Simulation summary

DFT-LDA predicts that monoclinic CsIBr (C2/m, #12) (C2/m chemical order, 100% hetero-pairs) (remark: doubtful) has a hole mass (harmonic mean over directions) of 4.232 m_e.